First-principles data

We ran optB88-vdW//rev-vdW-DF2 on the bond-breaking step that turns adsorbed CH₄ into adsorbed CH₃ plus hydrogen adatom on Al/Sc-terminated Al₃Sc(111) (remark: not checked against measurements) and found that its reaction energy (each species adsorbed separately) is 0.05 eV.
We ran rev-vdW-DF2 on the reaction Rh(hfac)* + O* → Rh(CF3C(O)CC(CF3)O)* + OH* on Rh(211) (hfac: hexafluoroacetylacetonate) (remark: this method puts whole depositions too far uphill) and found that its reaction energy (each species adsorbed separately) is -0.06 eV.